DFT-r2SCAN gives BaAgCuSiTe4 (I-4) an enthalpy of formation of -0.60 eV per atom.
r²SCAN+rVV10 gives BaBi2O4 (P-1) a modulus of rigidity of 21 GPa and an elastic modulus of 53 GPa.
DFT-r2SCAN predicts that the (110) face of orthorhombic Li2Rh2H3 (Cmmm) has a workfunction of 4.40 eV.
DFT-HSE06 predicts that ZnGa2GeO6 (R3) has a calculated band gap of 4.12 eV.
DFT-r2SCAN gives monoclinic La2RhIrB2 (P2_1) a cell volume per atom of 19.1 Å³ per atom.
DFT-r2SCAN gives rhombohedral Ca2Cu3Zn8Al6 (R-3m) (remark: metallic, and in good metals electrons carry most of the heat) an electronic thermal conductivity from the Wiedemann–Franz law at 300 K of 50.00 W/(m K), a Debye velocity vD of 3.73 km s⁻¹, a maximum sound velocity over all directions of 5.76 km s⁻¹, a minimum acoustic velocity v_min over all propagation directions of 3.23 km s⁻¹, a Zac (polycrystalline) of 29.9 MRayl and a minimum lattice thermal conductivity at 300 K (Cahill model) of 0.96 W/(m K).
DFT-r2SCAN predicts that hexagonal Mn2IrBe3 (P6_3/mmc) has a magnetization M of 0.00 Bohr magnetons per atom.
DFT-HSE06 gives cubic InGaP2 (F-43m) a magnetization M of 0.00 Bohr magnetons per atom.
DFT-r2SCAN predicts that rhombohedral AlB (R-3m) has a crystal density of 2.98 g cm⁻³, an E_coh per atom of 4.88 eV per atom and a DOS at the Fermi level of 0.183 per eV per atom.
DFT-HSE06 predicts that LiZnGaO3 (P21) has a calculated band gap of 4.11 eV.
B3LYP predicts that orthorhombic Pb2HfO4 (Pbam) (remark: without LO-TO splitting) has a highest optical phonon frequency at Γ of 643 1/cm.
r²SCAN, of the electrons alone, at long wavelengths gives tetragonal Y2O2Te (I4/mmm) a birefringence Δn of 0.301 and a RI of 2.511.